Computed values

formula	space group	system	functional	remark	result
cubic Y$_{2}$O$_{3}$	Ia-3	iridium-for-yttrium substitution ($\mathrm{Ir_{Y}}$), Wyckoff 8a site, 6-fold coordinated by O, mean neighbour distance 2.28 Å	HSE06 hybrid DFT	this charge state isn't settled	distance from the Ir atom to its nearest neighbour, O (charge -3) 1.99 Å; displacement of the Ir atom from the lattice site (charge -3) 1.32 Å; distance from the Ir atom to its nearest neighbour, O (charge -4) 2.05 Å; displacement of the Ir atom from the lattice site (charge -4) 1.42 Å
hexagonal La$_{2}$O$_{3}$	P-3m1	iridium-for-lanthanum substitution ($\mathrm{Ir_{La}}$)	HSE06 hybrid DFT	this charge state isn't settled	distance from the Ir atom to its nearest neighbour, O (charge -2) 2.05 Å; displacement of the Ir atom from the lattice site (charge -2) 1.28 Å; distance from the Ir atom to its nearest neighbour, O (charge -4) 2.04 Å; displacement of the Ir atom from the lattice site (charge -4) 1.34 Å